r2SCAN shifted to the HSE06 gap+SOC predicts that Cs2Pa3ReO12 [R-3m] has an ordinary refractive index at 589 nm of 2.11 and a RI at 589 nm (along c) of 2.10.
r2SCAN gives Ga₅Y₃O₁₂ garnet a shear modulus μ of 90.0 GPa, a modulus of elasticity of 230 GPa, a Poisson's ratio ν of 0.28, a ρ_calc of 5.79 g cm⁻³, a bulk modulus −V(∂P/∂V) of 176 GPa and a Ranganathan–Ostoja-Starzewski anisotropy index of 0.01. In the lab, it shows a shear modulus of 92 GPa (garnet, single crystal, average from measured elastic constants, Brillouin scattering), a Young's modulus of 235 GPa (garnet, single crystal, average from measured elastic constants, Brillouin scattering), a Poisson's ratio of 0.28 (garnet, single crystal, average from measured elastic constants, Brillouin scattering), a density of 5.794 g/cm³ (cubic) and a bulk modulus of 175 GPa (garnet, single crystal, from measured elastic constants, Brillouin scattering).
r2SCAN+rVV10 predicts that InAsS₃ [Cmc2₁] has a per-atom electron population of the occupied S(3p) states of 4.5 and a barycentre of the filled part of the S 3p band referenced to the valence band edge Ev of -2.92 eV.
r2SCAN+rVV10 predicts that U₂PaK₃As₆ [C2/m] has a ⟨q_Bader⟩(K) of 0.77 e, a ⟨q_Bader⟩(Pa) of 1.90 e, a ⟨q_Bader⟩(U) of 1.75 e and a ⟨q_Bader⟩(As) of -1.29 e.